Within DFT (PBEsol), Mg4ZnSeTe4 (Cm) (+1.5% biaxial strain in the (001) plane) is found to have a mean atomic volume of 31.1 A^3/atom. RuCo6Ag3 (P3m1) was studied in r2SCAN meta-GGA, where its mean atomic volume equals 13.1 A^3/atom. Within r2SCAN+rVV10, MnN2Se2 (P-3m1) (-3% biaxial strain in the (0001) plane) is found to have a mean atomic volume of 20.4 A^3/atom. Within PET-OMAD-S (machine-learned potential), B6P (R-3m) is found to have a mean atomic volume of 8.7 A^3/atom. Rh8CuNi (P4/mmm) (at 4 GPa) was studied in SevenNet-0 (machine-learned potential), where its mean atomic volume equals 13.6 A^3/atom. Ir2Ni2Cu2AlGa5 (I4mm) (at 16 GPa) was studied in PET-OMAD-S (machine-learned potential), where its mean atomic volume equals 11.9 A^3/atom. AlB2-type BaGa2 was studied in MACE-MPA-0 (machine-learned potential), where its mean atomic volume equals 29.2 A^3/atom. Within rev-vdW-DF2, WPo3Se8 (R-3m) is found to have a mean atomic volume of 28.6 A^3/atom.